DFT results

LiCaMg3B3N6 (R-3m) by r²SCAN => density ρ 2.641 g/cm^3, ⟨dNN⟩ 1.679 angstrom, unit cell dimension a 8.910 angstrom, c 6.486 angstrom, mean bond length at the Ca site for 6-fold coordination 2.732 angstrom, mean bond length at the Mg site for 6-fold coordination 2.306 angstrom
Zr3HfCr2N6 (P-62m) by GGA-PBEsol => density ρ 8.412 g/cm^3, ⟨dNN⟩ 2.146 angstrom, unit cell dimension a 5.236 angstrom, c 5.324 angstrom, mean bond length at the Hf site for 6-fold coordination 2.193 angstrom, mean bond length at the Cr site for 6-fold coordination 2.128 angstrom
ordered Al0.75Ga0.25P (P-43m) by GGA-PBE => density ρ 2.732 g/cm^3, ⟨dNN⟩ 2.383 angstrom, unit cell dimension a 5.506 angstrom, mean bond length at the Ga site for 4-fold coordination 2.391 angstrom, mean bond length at the Al site for 4-fold coordination 2.382 angstrom
Zn6Te3S2Se (P-4m2) by GGA-PBEsol => density ρ 5.316 g/cm^3, ⟨dNN⟩ 2.453 angstrom, unit cell dimension a 4.084 angstrom, c 17.20 angstrom, mean bond length at the S site for 4-fold coordination 2.382 angstrom, mean bond length at the Te site for 4-fold coordination 2.588 angstrom
MgMn6AlGa2As3 (P-6m2) by GGA-PBE => density ρ 6.581 g/cm^3, ⟨dNN⟩ 2.565 angstrom, unit cell dimension a 5.112 angstrom, c 8.308 angstrom, mean bond length at the Ga site for 6-fold coordination 2.562 angstrom, mean bond length at the Al site for 6-fold coordination 2.535 angstrom
ordered Ge0.5Si2.5C (Amm2) by GGA-PBEsol => density ρ 3.331 g/cm^3, ⟨dNN⟩ 2.050 angstrom, unit cell dimension a 3.343 angstrom, length of lattice vector b 6.953 angstrom, c 10.17 angstrom, mean bond length at the Ge site for 4-fold coordination 2.323 angstrom
AlBSb2 (P-4m2) by GGA-PBE => density ρ 4.871 g/cm^3, ⟨dNN⟩ 2.440 angstrom, mean bond length at the B site for 4-fold coordination 2.376 angstrom, mean bond length at the Al site for 4-fold coordination 2.632 angstrom
Al3GaAs2N2 (Fmm2) by GGA-PBEsol => density ρ 4.307 g/cm^3, ⟨dNN⟩ 2.088 angstrom, unit cell dimension a 6.998 angstrom, length of lattice vector b 7.187 angstrom, c 10.07 angstrom, mean bond length at the Ga site for 2-fold coordination 2.116 angstrom
HfW3O8 (P1) by GGA-PBE => density ρ 11.03 g/cm^3, ⟨dNN⟩ 2.043 angstrom, unit cell dimension a 4.795 angstrom, length of lattice vector b 4.998 angstrom, c 5.552 angstrom, mean bond length at the Hf site for 7-fold coordination 2.144 angstrom
GaSc2InN4 (P1) by GGA-PBE => density ρ 4.834 g/cm^3, ⟨dNN⟩ 2.049 angstrom, unit cell dimension a 6.420 angstrom, length of lattice vector b 6.460 angstrom, c 6.930 angstrom, mean bond length at the In site for 4-fold coordination 2.179 angstrom
Ta4Nb2CN2 (C2) by r²SCAN => density ρ 12.94 g/cm^3, ⟨dNN⟩ 2.164 angstrom, unit cell dimension a 5.341 angstrom, length of lattice vector b 9.225 angstrom, c 4.946 angstrom, β (conventional cell) 90.06 °
Ag4In3Sn (Pmm2) by GGA-PBE => density ρ 8.403 g/cm^3, ⟨dNN⟩ 2.878 angstrom, unit cell dimension a 3.545 angstrom, length of lattice vector b 4.650 angstrom, c 10.73 angstrom, mean bond length at the Ag site for 9-fold coordination 2.983 angstrom